aqueous-phase scission of the silicon–nitrogen bond in Si(NH2)3-NHSi(CH3)3 (a molecular model for SiCN) by HF (extra explicit waters: 3, etchant: 1 M, mechanism: associative) was studied in LC-ωPBE-D3(BJ)/SMD//B3LYP-D4 (remark: this method missed its lab check; probably overstates the barrier, as another protonated group would leave first; ωB97M-V's Si-N barriers are far below those from measured etch rates), where its free energy of activation ΔG_act (25 °C, max. rise from reactants or any prior minimum) equals 49.6 kJ/mol and its log₁₀(k_TST/s⁻¹) per bond (25 °C, [etchant] = 1 M) equals 4.1. Si-Cl cleavage by OH⁻(aq) in SiCl(OH)2-Cl (microsolvated by 3 additional H2O, c(etchant) = 1 mol/L, direct path without an adduct) was studied in DLPNO-CCSD(T)/CBS//B3LYP-D4 plus ωB97M-V/SMD solvation (remark: this method missed its lab check), where its free energy of activation ΔG_act (25 °C, max. rise from reactants or any prior minimum) equals 51.4 kJ/mol and its log₁₀(k_TST/s⁻¹) per bond (25 °C, [etchant] = 1 M) equals 3.8. Within r2SCAN-D4/SMD//B3LYP-D4, OH⁻-induced rupture of the Ge–Ge bond in the model germanium cluster GeH2(GeH3)-GeH3 in water with N(CH3)4⁺ present (3 more waters included explicitly, 1 mol dm⁻³ etchant with its components already associated, proceeds directly with no adduct) (remark: this method missed its lab check; ωB97M-V's barriers for Ge and SiGe are far above those from measured etch rates) is found to have a free energy of activation ΔG_act (25 °C, max. rise from reactants or any prior minimum) of 95.7 kJ/mol and a common logarithm of the transition-state theory (TST) rate per bond per second with 1 molar pre-associated etchant at 25 °C of -4.0. the oxidation of the Si–Ge bond in the SiGe cluster model Si(SiH3)2(OH)-GeH3 by HO2⁻ in water (stepwise oxidative pathway, 1 M etchant, 3 added explicit waters) was studied in PBE0-D3(BJ)/SMD//B3LYP-D4 (remark: this method missed its lab check; ωB97M-V's barriers for Ge and SiGe are far above those from measured etch rates), where its free energy of activation ΔG_act (25 °C, max. rise from reactants or any prior minimum) equals 25.3 kJ/mol and its log₁₀(k_TST/s⁻¹) per bond (25 °C, [etchant] = 1 M) equals 8.4.